Computed values

At the transition-state theory on rev-vdW-DF2//r2SCAN+rVV10 (no better than guessing on published processes) level, the initial uptake of bis(cyclopentadienyl)dimethylhafnium with no inhibitor on bare (001)-oriented C54 TiSi2 compared to amorphous SiO2 having 4.1 OH sites per square nanometer (precursor at 10 Pa) (remark: this method missed its lab check on sticking probabilities; first steps on ideal surfaces, not a film's selectivity; one patch of a glass that a learned potential made; the slab has a lower form; this approach missed its lab check on selectivity) shows a decimal log of the ratio of uptake rates on TiSi2(001) and on SiO2 at 150 °C of 0.0, a decimal log of the ratio of uptake rates on TiSi2(001) and on SiO2 at 250 °C of 0.1 and a decimal log of the ratio of uptake rates on TiSi2(001) and on SiO2 at 350 °C of 0.4.